Calculated properties

| crystal | space group | method | result |
|---|---|---|---|
| Fr2KCmF6 | I4/m | DFT (r2SCAN) | V/N 23 Å³/atom |
| intermetallic Y7Ir2Bi2 | Imm2 | DFT (r2SCAN) | E_form -0.8 eV per atom |
| strontium titanium rhodium phosphide (SrTiRhP2) | I-4m2 | DFT (r2SCAN) | modulus of rigidity 30.8 GPa; Young's modulus of elasticity 82.1 GPa; Poisson coefficient 0.33; volumetric mass density 5.14 g/cm3; bulk modulus of elasticity 78.7 GPa; universal anisotropy 0.39 |
| intermetallic SrMg6Ga2 | P4/mmm | DFT (r2SCAN) | ε_1 at 633 nm -17; imaginary part of the dielectric constant at a wavelength of 633 nm 24 |